Simulation summary

formula, case, theory, remark, initial-state Ga 1s binding-energy shift (relative to its element's mean in the defect-free film) [eV], initial-state Ga 1s binding-energy shift (relative to the same atom without the defect) [eV]
amorphous Ga2O3, "Ga atom (bonded to 4 O; 3.63 Å from the defect) at interstitial H (charge -1; as a hydroxyl; nearest metals Ga at 2.4 Å, Ga at 2.5 Å, Ga at 2.7 Å, Ga at 2.9 Å and Ga at 3.2 Å)", r2SCAN, "not checked against measurements; a learned potential made the glass; metals trap two of the electrons; includes a lasting rearrangement of the glass; without the cell's charged background, about 0.2 eV higher per unit of positive charge; with the core hole its sign may differ", 0.15, -0.11